Simulation summary

r2SCAN meta-GGA run on intermetallic Hf2Ni5Ir (Pbam) finished: volume per atom = 13.1 Å³ per atom